DFT results

[r²SCAN] hafnon (HfSiO4): hafnium electric field gradient (V_zz) = 13.7 ×10²¹ V/m², η of the EFG at Hf = 0.00, unsigned quadrupole coupling constant (QCC) of Hf = 1117 MHz, position of the highest-frequency peak in the hafnium NQR spectrum = 239 MHz, silicon electric field gradient (V_zz) = -2.14 ×10²¹ V/m², η of the EFG at Si = 0.00
[r2SCAN+rVV10] C20H20N2O8Zn [P-1, triclinic]: G-modulus = 9.4 GPa, modulus of elasticity in tension = 24.9 GPa, ν = 0.32, D_calc = 1.80 g/cc, incompressibility K = 20.4 GPa, universal anisotropy = 5.2
[r²SCAN] BaSb2B4O12 [C2/c, monoclinic]: C11 = 194 GPa, C12 = 65.2 GPa, C13 = 58.7 GPa, C22 = 196 GPa, C23 = 55.5 GPa, C33 = 95.7 GPa
[r2SCAN+U] MgVP2O7 [P-1, triclinic]: maximum sphere-projected spin moment = 2.27 μ_B